Simulation summary

r²SCAN+rVV10 predicts that P63/mmc Ti2GaN(0001) on Fm-3m CaS(100) has a shortest nearest-neighbor distance across the interface of 2.50 Å and an interface dipole of 2.79 eV.